According to PBE+D3(BJ), TaMoS₂Se₂ (P3m1) has a lattice constant a of 3.291 Å and a lattice constant c of 12.35 Å.